| Compound | Symmetry | Case | Method | Remark | Result |
|---|---|---|---|---|---|
| orthorhombic W$_3$Ge | Cmcm, no. 63 | - | r2SCAN meta-GGA | - | volume per atom 16.6 A^3/atom |
| orthorhombic Al$_3$Ga$_4$Zn$_3$Ge$_3$N$_{13}$ | C222$_1$, no. 20 | - | r2SCAN meta-GGA | - | bulk modulus B 196 GPa |
| Ti4NiBi2 | I4/mcm | - | r2SCAN meta-GGA | - | total magnetic moment per atom 0.00 μB per atom |
| trigonal Be$_4$LiNa$_3$Sb$_4$ | P$\bar{3}$m1, no. 164 | - | HSE06+D3 | - | computed band-gap energy 0.82 eV |
| orthorhombic RuGa$_2$KO$_6$(001) | Cmcm, no. 63 | - | r²SCAN+rVV10 | may be polar | specific surface energy 0.86 J m⁻² |
| tetragonal Nb$_4$SeS | P4mm, no. 99 | - | r²SCAN+rVV10 | - | volume per atom 18.0 A^3/atom |
| orthorhombic CdSiN$_2$ | Pna2$_1$, no. 33 | - | r2SCAN meta-GGA | - | density 5.90 g/cm³; E$_{hull}$ (compound itself excluded from the hull) 17 meV/atom; cohesion energy 4.56 eV/atom |
| tetragonal Ga$_{10}$Pt$_2$Ni$_3$ | P4/mbm, no. 127 | - | r2SCAN meta-GGA | with spin-orbit coupling | E$_{hull}$ (compound itself excluded from the hull) 41 meV/atom |
| monoclinic CuIrNi$_4$TaTe$_2$(100) | C2/m, no. 12 | - | r2SCAN meta-GGA | on (100), next to Cu | r2SCAN H$_2$O(g) dissociative chemisorption barrier 1.74 eV; E$_a$(H$_2$O* dissociation, r2SCAN) 2.14 eV; r²SCAN transition state energy for dissociative chemisorption of H$_2$O 1.74 eV; H$_2$O dissociated-state energy with the fragments next to each other (r2SCAN meta-GGA) 1.05 eV |
| monoclinic Pt$_{56}$IrCo$_{15}$ | C2/m, no. 12 | - | r2SCAN meta-GGA | - | bulk modulus B 250 GPa |
| SrCaLaCu2ZnSi3 | Ama2 | - | r2SCAN meta-GGA | - | volume per atom 21.8 A^3/atom |
| monoclinic ZrMg$_2$Te$_4$ | P2/m, no. 10 | - | r²SCAN+rVV10 | - | volume per atom 28.7 A^3/atom |
| monoclinic BaGeN$_2$ | C2/c, no. 15 | - | HSE06 hybrid DFT | - | computed band-gap energy 2.68 eV |
| monoclinic InRh$_2$Ca$_2$ | C2/c, no. 15 | - | r2SCAN meta-GGA | - | ΔH$_f$ -0.56 eV/atom |
| monoclinic GaZnAgTe$_3$ | Cm, no. 8 | - | HSE06 with spin-orbit coupling | - | E$_g$,dir − E$_g$ (HSE06+SOC) 0.00 eV; SOC-induced band gap narrowing (HSE06) 0.15 eV |
| tetragonal AlCuP$_4$ | P4$_1$, no. 76 | - | a learned potential, on slabs that it relaxed and DFT didn't | - | weighted surface energy ⟨γ⟩ from the Wulff construction (slabs optimised with an ML potential, not with DFT) 1.13 J m⁻²; percentage area of the dominant form in the equilibrium habit, from slabs optimised with a machine-learned interatomic potential and not DFT 23 %; equilibrium morphology flatness from MLFF-optimised slabs without DFT re-optimisation 1; equilibrium crystal shape (ECS) elongation from MLFF-relaxed slabs without DFT relaxation 1.03; Wulff shape sphericity (MLIP-relaxed slabs, no DFT relaxation) 0.97 |
| trigonal Sn$_2$Ta$_9$C$_6$ | P$\bar{3}$1m, no. 162 | - | r2SCAN meta-GGA | - | ΔH$_f$ -0.43 eV/atom |
| tetragonal Th$_5$Mn$_2$Ni$_2$N$_9$(105) | I4/mmm, no. 139 | - | r²SCAN+rVV10 | - | specific surface energy 1.68 J m⁻² |
| monoclinic Mn$_5$Si(101) | C2/m, no. 12 | - | r2SCAN meta-GGA | - | specific surface energy 1.87 J m⁻² |
| Na3Ga3WO6(AsO4)2 | P321 | - | HSE06 hybrid DFT | - | computed smallest valence-to-conduction band separation at the same k-point 4.87 eV |
| orthorhombic Ge$_4$TeSe$_3$ | Pmn2$_1$, no. 31 | - | HSE06 with spin-orbit coupling | - | E$_g$,dir − E$_g$ (HSE06+SOC) 0.08 eV; SOC-induced band gap narrowing (HSE06) 0.06 eV |
| NaBiTeS | F-43m | start: r²SCAN | GW (G₀W₀@r²SCAN) | - | computed band-gap energy 2.12 eV |
| rhombohedral Al$_5$Co$_4$Mn | R$\bar{3}$m, no. 166 | - | r²SCAN, harmonic | - | min. optical phonon freq. at Γ (DFT-r2SCAN, neg. if imag.) 131 cm^-1; r2SCAN maximum zone-center phonon frequency without the nonanalytic correction 383 cm^-1; lowest r2SCAN phonon frequency at zone-boundary points q = G/2 (negative if imaginary) 75 cm^-1; r2SCAN imaginary soft-mode frequency (most negative value, 0 if none) 0 cm^-1; r²SCAN maximum phonon frequency ω$_{max}$ 408 cm^-1; average phonon frequency (r2SCAN) 264 cm^-1 |
| rhombohedral BeMg$_{15}$O$_{16}$ | R3m, no. 160 | - | r²SCAN0 | - | computed band-gap energy 7.79 eV |